SnBr4 (space group P21/c), +1.5% shear strain between [010] and [001] by rev-vdW-DF2 (remark: doubtful) -> directionally averaged hole effective mass (harmonic mean) 1.237 m₀
hafnium diselenide (HfSe$_2$), sheet by HSEsol -> calculated electronic band gap 1.11 eV
SnSi$_5$C$_3$Ge$_3$ (space group #156) by PBEsol -> a 3.071 Å, lattice constant c 22.11 Å, crystal density 4.718 g/cm3, average nearest-neighbour interatomic distance 2.216 Å
cubic perovskite cesium lead fluoride, -1.5% uniaxial strain along [001] by HSE06 -> calculated electronic band gap 3.62 eV